DFT results

We ran GFN1-xTB (tight binding) on InAlP2 in P3m1 (at a pressure of 1 GPa) (remark: without LO-TO splitting) and found that its highest zone-center phonon frequency is 381 cm⁻¹.
When Mg3VO4 in P2/c (-1.2% (100) biaxial strain) is calculated with hybrid DFT (HSE06) (remark: without LO-TO splitting), the highest zone-center phonon frequency is 611 cm⁻¹.
We ran DFT (r2SCAN) on CsKNaAs in P-3m1 (on the lattice of CsKNaP) (remark: without LO-TO splitting) and found that its highest zone-center phonon frequency is 177 cm⁻¹.
We ran DFT (r2SCAN) on Cu2InGaTe4 in I-4 (remark: without LO-TO splitting) and found that its highest zone-center phonon frequency is 266 cm⁻¹.